Calculated properties

baddeleyite-type hafnium oxide, Fe_Hf defect, total magnetization (μB): 4 for q = 0, 5 for q = -1; DD-r2SCAN (remark: the spin is unsure; the host also self-traps holes; such values missed their lab check); vertical photoionization energy for hole emission from charge state 0: 2.07 eV